r2SCAN meta-GGA predicts that the (1 1 1) surface plane of Ag7Cd (space group Fm-3m, #225) has a surface energy of 0.89 J/m^2.
r2SCAN meta-GGA gives the (1 0 0) surface plane of Sr2SiS4 (space group Pnma, #62) a surface energy of 0.59 J/m^2.
r2SCAN meta-GGA predicts that CaGa2S4 (space group Cccm, #66) has a bulk modulus of 44 GPa.
r2SCAN meta-GGA gives YRuSi2 (space group P21/m) a V/N of 17.6 Å³/atom.
a fit to the RPA's screening (on r2SCAN's bands) predicts that CaHgO2 (space group R-3m, #166) has an inverse screening radius of 1.33 Å⁻¹.
r2SCAN+rVV10 predicts that In2VTe4 (space group P-3m1, #164) (remark: the magnetic order is undecided) has a net magnetization of 0.00 μB per atom.
r2SCAN+U predicts that Sc11VW12O48 (space group P2/m, #10) has a volumetric mass density of 6.98 g/cc and a formation energy with respect to competing phases of 0 meV per atom.
r2SCAN, against HSE06's band edges predicts that interstitial Al in Bi12GeO20 (space group I23) has an ionisation energy of the defect's deepest level with respect to the closer band edge of 0.82 eV.
r2SCAN meta-GGA gives the (201) surface of Y2Ni2In (space group P4/mbm) (no spin) a work function Φ of 3.53 eV.
r2SCAN+rVV10, against HSE06's band edges gives interstitial Ni in In2AlSb3 (space group I-4m2) a defect donor level below the conduction band edge of 0.84 eV and an ionisation energy of the defect's deepest level with respect to the closer band edge of 0.10 eV.
r2SCAN meta-GGA predicts that Sc3AlTiGe3O14 (space group Cm, #8) (treated as non-magnetic) has a ΔEf of -2.85 eV atom⁻¹.
r2SCAN meta-GGA predicts that Sc3Ni2Ga9 (space group Immm, #71) has a bulk modulus of 98 GPa.
r2SCAN meta-GGA gives Cu3Ta7O19 (space group P6_3/m, #176) a conduction-band density of states effective mass of 1.81 m0, a density of states effective mass of holes mdh of 4.67 m0, a smallest vertical gap to the next band up among states near the conduction band edge of 0.23 eV, a smallest principal value of the conduction-band effective mass tensor of 0.47 m0, a heaviest principal electron mass of 1.08 m0 and a magnitude of the exchange splitting of the conduction band edge of 0.00 eV.
Experiment gives Pd (fcc, Fm-3m) a mean surface energy of 2.1 J/m². r2SCAN+rVV10 gives the (2 1 1) surface plane of face-centered cubic Pd a surface energy of 2.12 J/m^2.
DFT-LDA predicts that A15 Nb3Si has a net magnetization of 0.00 μB per atom.
r2SCAN meta-GGA predicts that C14 Ti2Ni3Si has a bulk modulus of 198 GPa.
r2SCAN meta-GGA predicts that the (3 1 1) surface plane of YMgFe4 (space group F-43m, #216) has a surface energy of 1.59 J/m^2.
HSE06 hybrid DFT predicts that Ba3Bi2O8 (space group R-3m) has a calculated min. direct gap of 3.06 eV, a volumetric mass density of 6.56 g/cc and a formation energy with respect to competing phases of 82 meV per atom.
r2SCAN meta-GGA gives Ni2Sn (space group P6_3/mmc, #194) a V/N of 13.6 Å³/atom.
QSGW with the vertex gives MgHg2Te3 (space group Cc, #9) a QP energy gap at the vertex-corrected QSGW level of 1.37 eV and an Eg^dir (QSGW + vertex) of 1.37 eV.
In the lab, Pt2Si (I4/mmm) shows a formation enthalpy of -213 kJ/mol (298 K). r2SCAN meta-GGA gives Pt2Si (space group P-62m, #189) a ΔEf of -0.65 eV atom⁻¹.
HSE06 hybrid DFT predicts that Ba2SiSe2S2 (space group P2_1/m, #11) has a calculated bandgap of 3.71 eV.
r2SCAN+rVV10 gives TaTeS (space group P3m1) a ΔEf of -0.75 eV atom⁻¹.
r2SCAN meta-GGA gives ScZr6N8 (space group Fm-3m, #225) a shear modulus of 170 GPa and a Young modulus of 412 GPa.